Calculated properties

Crystal	Space group	Case	Method	Remark	Result	experiment
AgS2	Fmmm, #69	sheet, 1-layer	HSE06+D3(BJ)	-	E_vac − E_VBM 6.03 eV	-
Nb2HfSi2	P4/mbm, #127	(100)-oriented surface, t_film = 10.2 Å	MS0	-	work function Φ 4.05 eV	-
ZrBrCl	R3m	sheet, 3 layers	r²SCAN	doubtful	EA 3.72 eV	-
MgS	Pmmn, #59	bismuth substituting for magnesium (Bi_{Mg}) (site 2 of 2), 1 out of 24	HSE06	-	cell parameter a 4.062 Å; lattice parameter b 12.49 Å; unit-cell edge length c 5.887 Å; avg. dopant–NN distance (4 neighbors) 2.820 Å; relative change in volume per atom 1.559 %	-
GeS2	P42/nmc, #137	rhenium substituting for germanium (Re_{Ge}), 1 out of 8	r2SCAN+D3(BJ)	doubtful: the moment doesn't fit the electron count, so bands are partly filled on this k-mesh	computed energy gap between occupied and unoccupied states 0.000 eV	-
YB6	Pm-3m, #221	magnesium substituting for yttrium (Mg_{Y}), 1 out of 8	r2SCAN+rVV10	-	substitution energy E_sub 3.05 eV	-
Ga2FeRu4Mn	P4/mmm, #123	zinc substituting for gallium (Zn_{Ga}) (site 1 of 2), 1 out of 8	GGA-PBEsol	-	substitution energy E_sub 0.94 eV	-
InCuCoSc	F-43m, #216	neutral cobalt-on-scandium antisite (Co_{Sc}), 32-site supercell, all Δμ = 0 relative to the elemental phases	r²SCAN	-	E_f 2.21 eV	-
NiCs2Br5	I4mm, #107	(100)-oriented surface, t_film = 15.0 Å	HISS	-	largest local magnetic moment (spin contribution) 1.288 μB	-
MoO2	Fm-3m, #225	-	mBJ	-	largest local magnetic moment (spin contribution) 1.810 μB	-
MgCd2SSe2	P3m1	(11-20) surface, 9.7 Å film	HISS+SOC	-	E_vac − E_VBM 5.59 eV	-
V5Cs2O13	I4mm, #107	-	r²SCAN	-	cell parameter a 7.801 Å; unit-cell edge length c 11.74 Å	a = 7.762, c = 11.74 Å (tetragonal, X-ray diffraction)
TiHfSSe3	Pm, #6	sheet, 3-layer stack	r2SCAN+D3(BJ)	doubtful	EA 5.52 eV	-
Ga2ZrMg	P4/mmm, #123	zinc substituting for gallium (Zn_{Ga}), 1 out of 16	r²SCAN	-	DOS within ~0.4 eV of EF 0.287 states/eV per atom	-
Hg2SeTe	Pmn21	(100) surface, 6.7 Å film	LDA	-	EA 4.68 eV	-
Rb4CsI5	R-3m, #166	strontium substituting for rubidium (Sr_{Rb}) (site 2 of 2), 1 out of 12	r²SCAN	doubtful	substitution energy E_sub 1.37 eV	-